First-principles data

r²SCAN+rVV10 predicts that Ca-doped, O-deficient tetragonal ZrO2 (P42/nmc) with Ca on 6.25% of cation sites and compensating vacancies on 3.12% of O sites (epitaxial constraint: polar phase (001), biaxial strain 0%, orientation of lowest energy for this phase, 1 SQS, Zr30Ca2O62) (remark: the tetragonal cell is distorted, and is tetragonal only on average) has a volume per cation site of 34.13 Å³ and a mean in-plane stress (positive if tensile) of 2.9 GPa.
r²SCAN+rVV10 predicts that Li and B co-doped wurtzite ZnO (8.33% and 8.33% of cation sites, respectively) (σ = 0, Zn40Li4B4O48 SQS (one configuration), lowest path found for P reversal of 48 f.u., no constraint on the path) has a volume per cation site (at the transition state) of 22.71 Å³, a c/a ratio (at the transition state) of 1.621 and a calculated band gap (at the transition state) of 1.35 eV.
r²SCAN+rVV10 predicts that polar orthorhombic (Pca21) Hf0.5Zr0.5O2 with Sc on 12.5% of the cation sites and Mo on 6.25% of the cation sites (stress-free, one quasi-random Hf13Zr13Sc4Mo2O64 cell, uniform polarization reversal with the polar and spacer layers swapping roles) (remark: another path to the same state is lower) has a volume per cation site (at the transition state) of 35.46 Å³ and a calculated band gap (at the transition state) of 2.43 eV.
r²SCAN+rVV10 predicts that layered hexagonal (held flat) GaN with Mg on 6.25% of the cation sites and Mo on 2.08% of the cation sites (stress-free, one quasi-random Ga44Mg3MoN48 cell) has a volume per cation site of 22.30 Å³ and a c/a ratio of 1.406.
r²SCAN+rVV10 gives tetragonal (P42/nmc) HfO2 with Sr on 6.25% of the cation sites and Nb on 12.5% of the cation sites (stress-free, one quasi-random Hf26Nb4Sr2O64 cell) (remark: the tetragonal cell is distorted, and is tetragonal only on average) a volume per cation site of 34.12 Å³.
r²SCAN+rVV10 gives Ca and Ti co-doped wurtzite GaN (16.7% and 16.7% of cation sites, respectively) ((0001)-oriented film at 0% biaxial strain, single Ga32Ca8Ti8N48 special quasirandom structure, lowest unconstrained polarization-switching path found for 48 formula units) a volume per cation site (at the transition state) of 24.88 Å³, a c/a ratio (at the transition state) of 1.600 and a calculated band gap (at the transition state) of 1.59 eV.
r²SCAN+rVV10 predicts that wurtzite GaN containing 8.33 at.% chromium relative to total cations (σ = 0, Ga44Cr4N48 SQS (one configuration), lowest path found for P reversal of 48 f.u., no constraint on the path) has a volume per cation site (at the transition state) of 23.24 Å³, a c/a ratio (at the transition state) of 1.632 and a calculated band gap (at the transition state) of 0.52 eV.
r²SCAN+rVV10 predicts that polar orthorhombic HfO2 (space group 29) with cation-site Y at 6.25% and compensating O vacancies on 1.56% of the O sublattice (uniform switching with polar-spacer interchange, (111) film, ε_biax = +2%, one quasirandom Hf30Y2O63 cell) (remark: another path to the same state is lower) has a volume per cation site (at the transition state) of 35.60 Å³ and a calculated band gap (at the transition state) of 4.02 eV.
r²SCAN+rVV10 gives polar orthorhombic Hf0.5Zr0.5O2 (space group 29) with cation-site Pr at 6.25% and compensating O vacancies on 1.56% of the O sublattice (zero stress, one Hf15Zr15Pr2O63 SQS supercell, coherent switching, oxygen moving across the cation planes, Pbcm pathway) (remark: 4f levels left out) a volume per cation site (at the transition state) of 33.40 Å³ and a calculated band gap (at the transition state) of 3.95 eV.
r²SCAN+rVV10 gives layered hexagonal ZnO alloyed with Li and Al (25% and 25% of the cation sublattice, respectively), flat layers imposed (fully relaxed Zn24Li12Al12O48 supercell, one special quasi-random structure) a volume per cation site of 20.74 Å³ and a c/a ratio of 1.244.
r²SCAN+rVV10 gives N-doped antipolar Pbca Hf0.5Zr0.5O2 (3.12% of anion sites) with charge-compensating vacancies on 1.56% of the O sites (epitaxial constraint: polar phase (001), biaxial strain -2%, orientation of lowest energy for this phase, 1 SQS, Hf16Zr16O61N2) a volume per cation site of 33.36 Å³ and a mean in-plane stress (positive if tensile) of -0.5 GPa.
r²SCAN+rVV10 gives Mg and Si co-doped wurtzite AlN (16.7% and 16.7% of cation sites, respectively) ((0001)-oriented film at -1% biaxial strain, single Al32Mg8Si8N48 special quasirandom structure, lowest unconstrained polarization-switching path found for 48 formula units) a volume per cation site (at the transition state) of 20.99 Å³, a c/a ratio (at the transition state) of 1.651 and a calculated band gap (at the transition state) of 3.48 eV.
r²SCAN+rVV10 gives polar orthorhombic Hf0.5Zr0.5O2 (space group 29) with cation-site Sr at 3.12% and compensating O vacancies on 1.56% of the O sublattice (epitaxial constraint: polar phase (001), biaxial strain -2%, orientation of lowest energy for this phase, 1 SQS, Zr16Hf15SrO63) a volume per cation site of 33.67 Å³ and a mean in-plane stress (positive if tensile) of -1.0 GPa.
r²SCAN+rVV10 gives wurtzite GaN with Mg on 16.7% of the cation sites and Hf on 16.7% of the cation sites ((0001) film at +2% biaxial strain, one quasi-random Ga32Mg8Hf8N48 cell, lowest unconstrained path found for polarization reversal in 48 formula units) a volume per cation site (at the transition state) of 24.86 Å³, a c/a ratio (at the transition state) of 1.535 and a calculated band gap (at the transition state) of 1.91 eV.
r²SCAN+rVV10 predicts that polar orthorhombic (space group No. 29) Hf0.5Zr0.5O2 co-substituted with La (3.12% of cation sites) and Gd (3.12% of cation sites) plus compensating O-site vacancies (1.56% of O sites) (mechanically free, single SQS configuration Hf15Zr15LaGdO63, uniform polarization flip, spacer layers turn polar and polar layers turn into spacers) (remark: 4f levels left out) has a volume per cation site (at the transition state) of 34.07 Å³ and a calculated band gap (at the transition state) of 4.14 eV.
r²SCAN+rVV10 predicts that polar orthorhombic (Pca21) Hf0.5Zr0.5O2 with Ca on 6.25% of the cation sites and compensating vacancies on 3.12% of the O sites ((111) film at +2% biaxial strain, one quasi-random Hf15Zr15Ca2O62 cell, lowest unconstrained path found for polarization reversal in 32 formula units) has a volume per cation site (at the transition state) of 34.32 Å³ and a calculated band gap (at the transition state) of 3.98 eV.